Computed values

When a surface Ni atom (bonded to H and 4 Si, and to Ge of the adsorbate; 0.3 Å above the adsorbate-free surface's top heavy atom) beside intact adsorbed GeH4 on bare NiSi (010) substrate (Pnma axes, b < a, c) (0.89 nm⁻² coverage) is calculated with PBEsol ΔSCF on r2SCAN+rVV10 geometries (remark: its lab check passed, but had no case like this; the thin slab distorts; the surface is metastable, as it has a lower form; partly dissociated, with a bond stretched by over 18%; its calibration, in a metal, may not carry over; at best metastable, as a reacted form is lower), the Ni 2p3/2 core-level binding energy relative to EF (calibrated against one experimental peak) is 853.45 eV.
We ran RPBE ΔSCF on r2SCAN+rVV10 geometries on a surface Ni atom (bonded to 6 Al and 4 Ni, and to Si of the adsorbate; 0.2 Å below the adsorbate-free surface's top heavy atom) beside intact adsorbed Si(OEt)4 on clean (110) surface of NiAl (1.08 nm⁻² coverage) (remark: its lab check passed, but had no case like this; partly dissociated, with a bond stretched by over 18%) and found that its Ni 2p3/2 core-level binding energy relative to EF (calibrated against one experimental peak) is 853.28 eV and its XPS chemical shift of Ni 2p3/2 from the substrate component is 0.41 eV.